Calculated properties

formula & symmetry & method & remark & largest atom-resolved magnetic moment [Bohr magnetons] & saturation magnetization [T] & absolute DOS spin polarization at E$_{F}$ [%] & energy of the lowest non-ferromagnetic order relative to the ferromagnetic state [meV per magnetic atom] \\
\hline
BrEu$_{2}$N & R-3m & r2SCAN & the magnetic order is undecided & 6.67 & 1.82 & 100 & 1 \\
Ge$_{2}$ScV$_{2}$Zr & P4mm & r2SCAN & - & 1.12 & 0.00 & 0.0 & -27 \\